Within r²SCAN+U, Mg30CoVO32 (#123) is found to have a mean net atomic charge of Mg from Bader analysis of 1.74 e, a mean net atomic charge of Co from Bader analysis of 1.31 e, a mean net atomic charge of V from Bader analysis of 1.46 e and a mean net atomic charge of O from Bader analysis of -1.72 e. Cs2NaCrCl6 (#225) was studied in r²SCAN+U+rVV10, where its mean net atomic charge of Cs from Bader analysis equals 0.87 e, its mean net atomic charge of Na from Bader analysis equals 0.89 e, its mean net atomic charge of Cr from Bader analysis equals 1.69 e and its mean net atomic charge of Cl from Bader analysis equals -0.72 e. RbSr2NpO6 (#14) was studied in r²SCAN, where its mean net atomic charge of Rb from Bader analysis equals 0.85 e, its mean net atomic charge of Sr from Bader analysis equals 1.63 e, its mean net atomic charge of Np from Bader analysis equals 2.89 e and its mean net atomic charge of O from Bader analysis equals -1.17 e. Within r²SCAN+rVV10, Li2YScTe4 (#10) is found to have a mean net atomic charge of Li from Bader analysis of 0.90 e, a mean net atomic charge of Y from Bader analysis of 1.85 e, a mean net atomic charge of Sc from Bader analysis of 1.72 e and a mean net atomic charge of Te from Bader analysis of -1.34 e. Within r²SCAN, WMo2 (#12) is found to have a mean net atomic charge of W from Bader analysis of -0.10 e and a mean net atomic charge of Mo from Bader analysis of 0.05 e. ordered ScSe0.25S0.75 (#221) was studied in r²SCAN, where its mean net atomic charge of Sc from Bader analysis equals 1.61 e, its mean net atomic charge of Se from Bader analysis equals -1.57 e and its mean net atomic charge of S from Bader analysis equals -1.62 e. Mg3TiPt4 (P4/mmm) was studied in r²SCAN, where its mean net atomic charge of Mg from Bader analysis equals 1.62 e, its mean net atomic charge of Ti from Bader analysis equals 1.52 e and its mean net atomic charge of Pt from Bader analysis equals -1.59 e. Within r²SCAN, Ca3Mg4Pd4 (#71) is found to have a mean net atomic charge of Ca from Bader analysis of 1.36 e, a mean net atomic charge of Mg from Bader analysis of 1.38 e and a mean net atomic charge of Pd from Bader analysis of -2.40 e. Sr3In4Sn2 (#12) was studied in r²SCAN, where its mean net atomic charge of Sr from Bader analysis equals 1.36 e, its mean net atomic charge of In from Bader analysis equals -0.44 e and its mean net atomic charge of Sn from Bader analysis equals -1.16 e. AcAg2BS4 (I222) was studied in r²SCAN, where its mean net atomic charge of Ag from Bader analysis equals 0.35 e, its mean net atomic charge of Ac from Bader analysis equals 2.11 e, its mean net atomic charge of B from Bader analysis equals 1.62 e and its mean net atomic charge of S from Bader analysis equals -1.11 e. Within r²SCAN, Pd4Pt3Ga (#12) is found to have a mean net atomic charge of Pd from Bader analysis of 0.00 e, a mean net atomic charge of Pt from Bader analysis of -0.27 e and a mean net atomic charge of Ga from Bader analysis of 0.81 e. Within r²SCAN+rVV10, KNaPt(CN)4·3H2O (Cc) is found to have a mean net atomic charge of K from Bader analysis of 0.89 e, a mean net atomic charge of Na from Bader analysis of 0.89 e, a mean net atomic charge of Pt from Bader analysis of 0.65 e, a mean net atomic charge of C from Bader analysis of 0.88 e, a mean net atomic charge of O from Bader analysis of -1.25 e and a mean net atomic charge of N from Bader analysis of -1.47 e.